Calculated properties

RPBE predicts that rhombohedral Mg2PI [R3m, no. 160] (remark: doubtful) has a hole conductivity effective mass (directional harmonic mean) of 0.480 m0.